We ran transition-state theory on rev-vdW-DF2//r2SCAN+rVV10 on the reaction [C11H19O2]* + Hf(NMe2)4 → NMe2* + [C11H19O2]Hf(NMe2)3* (Hf(NMe2)4 = tetrakis(dimethylamido)hafnium) at a full inhibitor layer of 2,2,6,6-tetramethyl-3,5-heptanedione (enol) (bound by Hthd + OH* → C11H19O2* + H2O; 1.4 per nm²), less one molecule per cell, on amorphous SiO2 with 4.1 OH per nm² (1.45 nm² cell, gas at 10 Pa) (remark: not checked against measurements; from a constrained structure, not a true saddle; one patch of a glass that a learned potential made; the product can fall back, so it assumes a further step that takes 1 s; the slab has a lower form; with estimated vibrations) and found that its log10 of the net rate per site in s⁻¹, ignoring competing reactions (150 °C) is -32.7, its log10 of the net rate per site in s⁻¹, ignoring competing reactions (250 °C) is -30.0 and its log10 of the net rate per site in s⁻¹, ignoring competing reactions (350 °C) is -28.1.
When substitutional Al on the W site in amorphous W<sub>50</sub>Si<sub>20</sub>N<sub>30</sub> (unweighted average over sites) is calculated with r2SCAN (remark: not checked against measurements; a learned potential made the glass; some hops differ from the host atom's; only 2 sites gave a value; sites were chosen for an easy hop of the host's atom), the binding energy to a neighbouring W vacancy (positive if they attract) is 0.29 eV and the activation energy of the vacancy hop relative to W's own (barrier difference less binding) is -1.25 eV.
When Si at the Mo(110)/TiN(111) coincidence interface with Ti-terminated TiN (areal solute density 1/0.98 nm⁻², commensurate 14:13 surface cells, θ = 0.8°, ε(TiN) = 0.2%, -2.7%) is calculated with RPBE (remark: the same calculation in r2SCAN missed its lab check; an idealized interface, with no sites tried inside the TiN), the Rice-Wang change in the work of separation per solute atom (negative if embrittling) (solute on the Mo fracture surface) is -0.66 eV.
When a Zn atom (bonded to 4 O at 1.92 to 2.08 Å) in amorphous Ga-Zn oxide (Ga:Zn = 1:2) (defect-free, quenched sample 1) is calculated with r2SCAN (remark: such values missed their lab check; a learned potential made the glass), the quadrupole coupling C_Q of ⁶⁷Zn is 22.9 MHz and the field-gradient asymmetry η is 0.41.
We ran r2SCAN+rVV10 on the band of the scissor of GeH2 bonded to Ge (mixed with the scissor of GeH2 bonded to Ge and Si; one mode per cell) at the reacting site after the step Ge2H6(g) → Ge2H5* + H* (at neighbouring atoms of two dimers in one row (bare Si and bare Si)) on bare silicon (001) surface with a 2×1 reconstruction (cell area 2.4 nm²) (remark: the product may have lower forms) and found that its harmonic wavenumber is 828 cm-1 and its harmonic wavenumber with D in place of H is 591 cm-1.
When a free-standing (001) film of 6 cation layers cut from antipolar orthorhombic (Pbca) Hf0.5Zr0.5O2 (indexed on a 10.0 × 5.2 × 5.1 Å cell, Hf and Zr in alternate planes, at -1.5% biaxial strain, bare) is calculated with one-shot HSE06 on r2SCAN+rVV10 orbitals and geometries (remark: this method missed its lab check; the k-mesh can miss a band edge), the ionisation energy (from the bulk band edge, mean of both faces) is 8.44 eV.
When an O atom (bonded to 3 In; 2.96 Å from the defect) at interstitial H (charge -1; as a hydroxyl; nearest metals Zn at 2.3 Å, In at 2.6 Å, In at 2.7 Å, In at 2.8 Å and Ga at 2.9 Å) in reduced-density amorphous InGaZnO<sub>4</sub> (ρ = 4.75 g cm⁻³) is calculated with LAK on r2SCAN geometries (remark: such values missed their lab check; a learned potential made the glass; metals trap two of the electrons, and in HSE06 such forms are almost never as stable as charge +1; includes a lasting rearrangement of the glass), the quadrupole coupling C_Q of ¹⁷O is 4.67 MHz.
We ran scalar-relativistic r2SCAN on an isolated pair of neutral Xe and Os atoms (lowest electronic state found, spin-unrestricted) and found that its net number of unpaired spins (2.8 Å apart) is 4, its net number of unpaired spins (3 Å apart) is 4 and its net number of unpaired spins (3.25 Å apart) is 4.
We ran r2SCAN on r2SCAN+rVV10 geometries on a C atom (in C4F2; bonded to 2 C, and to Ta of the surface) of reacted hexafluorobutadiene (split into C4F2 (on N and Ta) and 4 × F (on Ta)) on TaN(100) (cubic, clean, distorted) (coverage 0.65 × 10¹⁴ cm⁻²) (remark: the thin slab distorts; the surface is metastable, as it has a lower form; other products may be lower) and found that its Bader charge of C (ground state) is -0.20 e, its Bader charge of C (with the core hole, counting its charge) is -1.36 e and its adsorbate's gain of Bader electrons with the core hole (which overstates the charge transfer) is 0.93.
We ran transition-state theory on HSE06-D3(BJ)//r2SCAN+rVV10 on the reaction Hf(NMe2)4 → Hf(NMe2)3* + NMe2* (Hf(NMe2)4 = tetrakis(dimethylamido)hafnium) at a full inhibitor layer of (dimethylamino)trimethylsilane (bound by SiMe3(NMe2) → SiC4H12N* + CH3*; 0.9 per nm²) on pristine amorphous Al<sub>2</sub>O<sub>3</sub> (1.11 nm² supercell, gas pressure 10 Pa) (remark: not checked against measurements; an unconfirmed saddle; one patch of a glass that a learned potential made; the product can fall back, so it assumes a further step that takes 1 s; with estimated vibrations) and found that its log10 of the net rate per site in s⁻¹, ignoring competing reactions (150 °C) is -11.4, its log10 of the net rate per site in s⁻¹, ignoring competing reactions (250 °C) is -12.9 and its log10 of the net rate per site in s⁻¹, ignoring competing reactions (350 °C) is -14.0.
When an O atom (bonded to 1 In, 1 Ga and 2 Zn at 1.88 to 2.25 Å) in amorphous multicomponent oxide with In, Ga and Zn cations in a mole ratio of 2:1:1 (quenched structure 3, no defects) is calculated with LAK on r2SCAN geometries (remark: such values missed their lab check; a learned potential made the glass; the sign means little, as η is near 1), the quadrupole coupling C_Q of ¹⁷O is -2.32 MHz.
When HfO<sub>2</sub> in the polar orthorhombic Pca2_1 structure with Al replacing 3.12% and Gd replacing 3.12% of the cations, charge-balanced by vacancies on 1.56% of the O sites (stress-free, one Hf<sub>30</sub>AlGdO<sub>63</sub> SQS, monodomain, 1 = long axis, 3 = polarization direction with fluorite as the nonpolar reference) is calculated with LDA (remark: not checked against measurements), the elastic constant C44 is 86 GPa, the elastic constant C55 is 86 GPa and the elastic constant C66 is 127 GPa.
When Zr on Al's site next to a vacancy of N in wurtzite AlN in P63mc (in its lowest form at each charge) is calculated with HSE06 (remark: not checked against measurements), the change in formation energy at a hydrostatic volume change of -1.5% (charge +1, Fermi level at the valence band top) is 109 meV, the change in formation energy at a hydrostatic volume change of +1.5% (charge +1, Fermi level at the valence band top) is -112 meV, the change in formation energy at -2% biaxial strain in the (001) plane (charge +1, Fermi level at the valence band top) is 69 meV, the change in formation energy at +2% biaxial strain in the (001) plane (charge +1, Fermi level at the valence band top) is -124 meV, the change in formation energy at -1% strain under uniaxial stress along [100] in the most favourable orientation (charge +1, Fermi level at the valence band top) is -18 meV and the change in formation energy at +1% strain under uniaxial stress along [100] in the most favourable orientation (charge +1, Fermi level at the valence band top) is -30 meV.
When one Ar atom in hydrogenated amorphous SiCN with 21 atomic percent hydrogen (simulated as Si<sub>46</sub>N<sub>32</sub>C<sub>26</sub>H<sub>28</sub>) (at the bottleneck of one simulation cell, in a ring of 6 Si, 3 C and 3 N atoms, centered 1.29 Å from the nearest atom of the unperturbed glass, shortest contact Ar–H 1.98 Å) is calculated with r2SCAN on r2SCAN+rVV10 geometries (remark: not checked against measurements; the glass is a bond-switching model), the barrier to permeation (highest point of the easiest path through the glass, relative to the free gas) is 5.07 eV and the barrier to diffusion (highest point of the easiest path through the glass, relative to the lowest site) is 4.98 eV.
We ran RPBE on PdBi in P63/mmc (remark: not checked against measurements) and found that its electron-phonon coupling constant λ is 0.505, its transport electron-phonon coupling constant λ_tr (along a) is 0.502, its transport electron-phonon coupling constant λ_tr (along c) is 0.537 and its logarithmic average phonon energy ω_log is 7.19 meV.
We ran PBEsol + harmonic transition-state theory on rescaled r2SCAN geometries and vibrations on C migration by the interstitial mechanism in Ni3Si in Pm-3m (under 1 bar each of CH4 and H2, as if the solution stayed dilute and no compound formed) (remark: not checked against measurements) and found that its log10 of the permeability in atoms/(m s) (100 °C) is -32.2, its log10 of the permeability in atoms/(m s) (400 °C) is -5.3 and its log10 of the permeability in atoms/(m s) (800 °C) is 7.5.
We ran rev-vdW-DF2 on the reaction AlCl2I* → AlClI* + Cl* on Al-terminated Al3Ta(110) (remark: this method missed its lab check) and found that its activation barrier from the adsorbed reactant is 0.48 eV and its energy of the transition state relative to the gas-phase reactant is -1.97 eV.
When the inversion domain boundary of Holt's type on (10-10) in indium phosphide in P6<sub>3</sub>mc (after a lateral shift from the ideal structure) is calculated with r2SCAN (remark: not checked against measurements), the fault energy is 471 mJ/m².
We ran scalar-relativistic LDA on the isolated neutral Si–Ba diatomic system (zero of energy at infinitely separated atoms, lowest electronic state obtained) (remark: not checked against measurements) and found that its interaction energy (1.2 Å apart) is 71.37 eV, its interaction energy (1.3 Å apart) is 48.27 eV, its interaction energy (1.4 Å apart) is 32.05 eV, its interaction energy (1.5 Å apart) is 20.88 eV, its interaction energy (1.6 Å apart) is 13.27 eV and its interaction energy (1.8 Å apart) is 4.649 eV.
We ran a collision-limit estimate on ωB97M-V//PBE0-D3(BJ) on the gas-phase reaction [La(NHMe)3]2 → 2 La(NHMe)3 (remark: not checked against measurements) and found that its log10 of an upper bound on the high-pressure rate constant in s⁻¹ (200 °C) is -4.2, its log10 of an upper bound on the high-pressure rate constant in s⁻¹ (300 °C) is -0.3 and its log10 of an upper bound on the high-pressure rate constant in s⁻¹ (400 °C) is 2.5.
We ran transition-state theory on rev-vdW-DF2//r2SCAN+rVV10 on the reaction Si (adatom) + Al (top layer) → Si (top layer) + Al (adatom) (an adatom's exchange into the top layer) on clean (110) face of AlAs (1.36 nm² surface cell) (remark: not checked against measurements; a structure isn't fully relaxed) and found that its log10 of the rate constant of crossing the barrier in s⁻¹ (400 °C) is 4.5, its log10 of the rate constant of crossing the barrier in s⁻¹ (550 °C) is 6.0 and its log10 of the rate constant of crossing the barrier in s⁻¹ (700 °C) is 7.1.
When a 5-layer stack of WSe2 in AbA BcB CaC AbA CaC stacking (stacking sequence read from the bottom up, capital letters denote anions) is calculated with LDA (remark: not checked against measurements), the lattice constant (fixed at the lone layer's) is 3.252 Å, the electrostatic potential step (vacuum above minus below) is -131.5 mV and the out-of-plane 2D polarization (positive upward) is -1.164 pC/m.
When Ga<sub>3</sub>Ni<sub>2</sub> in P-3m1 is calculated with PBEsol + Boltzmann transport (remark: the same calculation in r2SCAN missed its lab check), the phonon-limited resistivity at 673 K (along a) is 15.0 μΩ cm, the phonon-limited resistivity at 673 K (along c) is 21.7 μΩ cm and the phonon-limited resistivity at 673 K (averaged over directions) is 16.7 μΩ cm.
When the reaction CoCp(CO)2* → Co(cyclo[CCHCHCHCH])(CO)2* + H* on Co/Si-terminated CoSi(100) is calculated with harmonic transition-state theory on r2SCAN+rVV10//rev-vdW-DF2 (remark: the same calculation in rev-vdW-DF2 missed its lab check on barriers; the energy of spin polarization is rev-vdW-DF2's; the slab's lower magnetic state isn't used), the log10 of the backward rate constant in s⁻¹ (300 °C, per site at unit coverages) is 9.9.
When the gas-phase ligand exchange SiCl(CH3)3 + Zn(C2H5)2 → Si(CH2CH3)(CH3)3 + Zn(C2H5)Cl is calculated with PW6B95-D3(BJ)//ωB97X-D3(BJ) (remark: not checked against measurements), the activation enthalpy at 298 K (from separated reactants, singlet path) is 118.9 kJ/mol.
When a Zn atom (bonded to 4 O; 3.30 Å from the defect) at an O vacancy (charge 0; the missing O was bonded to 1 Ga and 3 Zn; nearest metals Zn at 1.4 Å, Zn at 1.6 Å, Zn at 2.0 Å, Ga at 2.5 Å and Zn at 2.9 Å) in amorphous multicomponent oxide with In, Ga and Zn cations in a mole ratio of 1:3:6 is calculated with r2SCAN (remark: not checked against measurements; a learned potential made the glass; with the core hole its sign may differ), the initial-state Zn 1s binding-energy shift (relative to its element's mean in the defect-free film) is 0.32 eV and the initial-state Zn 1s binding-energy shift (relative to the same atom without the defect) is 0.20 eV.
We ran r2SCAN on an O atom (neighbours Ga at 1.88 Å (which has 5 O), Zn at 1.90 Å (3 O), In at 2.22 Å (6 O), In at 2.51 Å (6 O); 3.14 Å from the defect) at an O vacancy holding one H (charge +1; as H on metal; the missing O was bonded to 1 Ga and 2 Zn; nearest metals Ga at 1.8 Å, Zn at 2.0 Å, Zn at 2.3 Å, Zn at 2.9 Å and Zn at 3.2 Å) in amorphous In-Ga-Zn oxide (In:Ga:Zn = 5:1:3) (remark: not checked against measurements; a learned potential made the glass; without the cell's charged background, about 0.2 eV higher per unit of positive charge; with the core hole its sign may differ) and found that its initial-state O 1s binding-energy shift (relative to its element's mean in the defect-free film) is 0.37 eV and its initial-state O 1s binding-energy shift (relative to the same atom without the defect) is 0.41 eV.
We ran r2SCAN+rVV10 on a cubic ZrO<sub>2</sub> (111) slab model (space group P-43m, 5 cation layers, no substrate) (at -1.5% biaxial strain, bare, held to its symmetry) (remark: not checked against measurements; keeps its phase only while its symmetry is held) and found that its mean bond length in cation layer 1 (counted from the polarization's positive face) is 2.178 Å, its mean bond length in cation layer 2 (counted from the polarization's positive face) is 2.174 Å, its mean bond length in cation layer 3 (counted from the polarization's positive face) is 2.175 Å, its mean bond length in cation layer 4 (counted from the polarization's positive face) is 2.172 Å and its mean bond length in cation layer 5 (counted from the polarization's positive face) is 2.177 Å.
We ran LAK on r2SCAN geometries on a Zn atom (bonded to 4 O; 3.90 Å from the defect) at an O vacancy (charge 0; the missing O was bonded to 1 In and 3 Zn; nearest metals Zn at 1.8 Å, Zn at 1.8 Å, Zn at 1.8 Å, In at 2.2 Å and Zn at 3.1 Å) in amorphous In-Zn oxide (In:Zn = 1:3) (remark: such values missed their lab check; a learned potential made the glass; includes a lasting rearrangement of the glass) and found that its quadrupole coupling C_Q of ⁶⁷Zn is -19.3 MHz.
When a 2-atom Fe cluster on monolayer MoS2 (lowest flat-lying form) is calculated with r2SCAN+rVV10, the shortest Fe-Fe distance within the cluster is 2.66 Å, the shortest distance to a surface S atom is 2.07 Å, the net Bader charge on the cluster is 1.22 e, the net Hirshfeld spin moment on the cluster is 4.8 μB and the adhesion energy against the free cluster frozen in this shape (positive if bound) is 2.93 eV.
We ran LC-ωPBE-D3(BJ)/SMD//B3LYP-D4 on the aqueous cleavage of the Si-Sn bond of SiF3-SnH3 (a cluster model of SiGeSn) by OH⁻ (3 further explicit waters, etchant at 1 mol/L, associative path) (remark: this method missed its lab check; rough, as its top isn't a saddle) and found that its Gibbs energy barrier at 25 °C (largest rise from the reactants or any minimum reached first) is 38.1 kJ/mol and its log10 of the Eyring rate per bond in s⁻¹ (25 °C, 1 mol/L of etchant) is 6.1.
We ran r2SCAN+rVV10 on Mg-doped monoclinic Hf<sub>0.5</sub>Zr<sub>0.5</sub>O<sub>2</sub> (P21/c) with Mg on 9.38% of cation sites and charge-compensating vacancies on 4.69% of O sites (zero pressure, one Zr<sub>15</sub>Hf<sub>14</sub>Mg<sub>3</sub>O<sub>61</sub> SQS) (remark: not checked against measurements) and found that its mean optical permittivity is 4.51.